{"formula": "orthorhombic IrRu₃Rh₆Ni₂Al₁₂", "sg": "Fmm2, no. 42", "xc": "PBE", "mean distance from Ir to its 8 nearest neighbours [Å]": 2.603}
{"formula": "orthorhombic RuMo₂IrSi₈", "sg": "Cmmm, no. 65", "xc": "PBEsol", "mean distance from Ir to its 8 nearest neighbours [Å]": 2.464}